## orthorhombic germanium monosulfide [#72]
rVV10 results
E − E<sub>rocksalt</sub>: 81.53 meV/atom

## alpha-germanium telluride
SevenNet-0 (machine-learned potential) results
E − E<sub>rocksalt</sub>: -13.03 meV/atom